Computed values

When an S atom (in FS; bonded to F, and to 2 Ru of the surface) of reacted SF4 (split into FS (on Ru), F (on Al) and 2 × F (on Al and Ru)) on bare RuAl(110) (coverage 1.00 per nm²) is calculated with PBEsol ΔSCF on r²SCAN+rVV10 geometries (remark: not checked against measurements; other products may be lower), the shift in S 2p3/2 core ionisation energy (binding energy plus adsorbate-free surface work function) relative to sulfur attached to 4 F in SF<sub>4</sub> gas is -9.15 eV.

When an S atom (in C7H12HfNS; bonded to H and Hf; accepting an H bond from O, donating an H bond to O) of the adsorbed product of the step O-Hf(C5H5)(NMe2)2* + H2S → O-Hf(C5H5)(NMe2)(SH)* + HNMe2 (earlier: HfCp(NMe2)3 binds at O-H and loses NMe2 as HNMe2) on α-cristobalite SiO2(101) with 4.9 single silanols per nm² (coverage 0.61 per nm²) is calculated with PBEsol ΔSCF on r²SCAN+rVV10 geometries (remark: not checked against measurements; the product may have lower forms), the ΔBE(S 2p3/2) vs. gas-phase H<sub>2</sub>S (reference S bonded to 2 H) is -2.29 eV.

When an S atom (bonded to H and C, and to Ru of the surface; donating an H bond to O) of intact adsorbed EtSH on (2×2)-O/Ru(0001) (0.25 ML, hcp hollow) (surface concentration Γ = 0.99 nm⁻²) is calculated with r²SCAN ΔSCF on r²SCAN+rVV10 geometries (remark: not checked against measurements), the core-level S 2p3/2 binding-energy shift (relative to S bonded to H and C in gaseous EtSH, after adding the adsorbate-free surface's work function) is -0.69 eV, the initial-state part of the S 2p3/2 shift (relative to S bonded to H and C in gaseous EtSH, after adding the adsorbate-free surface's work function) is 2.25 eV and the final-state (screening) part of the S 2p3/2 shift (relative to S bonded to H and C in gaseous EtSH, after adding the adsorbate-free surface's work function) is -2.94 eV.